First-principles data

- Y2Ni2Al in Immm: r2SCAN density 5.73 g/cc, signed distance to the hull of all other phases (positive above) -16 meV/atom, cohesive energy per atom 4.75 eV atom⁻¹, DOS(E_F) 0.58 per eV per atom
- TlAl3Te5 in P21: r2SCAN+rVV10 density 5.10 g/cc, signed distance to the hull of all other phases (positive above) 46 meV/atom, cohesive energy per atom 3.39 eV atom⁻¹